Crystal  Symmetry  Functional  Result
SrBe2WO6  I41/a  r2SCAN  ρ 5.34 g/cm³; ΔE vs. competing phases 186 meV atom⁻¹; E_coh 6.18 eV per atom
barium strontium sulfide BaSrS4  P4/nbm  r2SCAN  volume 25.8 Å³ per atom
sodium magnesium niobium oxide Na4Mg3Nb2O10  P1  r2SCAN  E_form -2.62 eV per atom
Cs2RbCrO4  Pmmn  r2SCAN+U  calculated band gap 0.66 eV
LiHS·H2O  Cmc2_1  optB86b-vdW  E_form -0.93 eV per atom
RbSiF5  I4/mmm  r2SCAN+rVV10  E_form -3.39 eV per atom
lead dihydroxide (Pb(OH)2)  Cmc2_1  r2SCAN+rVV10  net spin moment 0.00 μB/atom
K2HfS3  P63/mcm  r2SCAN  volume 24.9 Å³ per atom
GdGa4  Imma  r2SCAN  incompressibility 74 GPa
Ta3SI7  P3m1  r2SCAN+D3  vacuum level difference across the freestanding monolayer 1.03 eV
strontium cobalt hydride Sr2CoH5  P4/nmm  DD-r2SCANH with spin-orbit coupling  minimum direct energy gap less the fundamental gap with the dielectric-dependent hybrid DD-r²SCANH 0.00 eV
MgRu2Si2  I4/mmm  PBE  ρ 5.89 g/cm³; ΔE vs. competing phases 2 meV atom⁻¹; E_coh 5.33 eV per atom; electronic density of states at the Fermi level N(E_F) 0.22 per eV per atom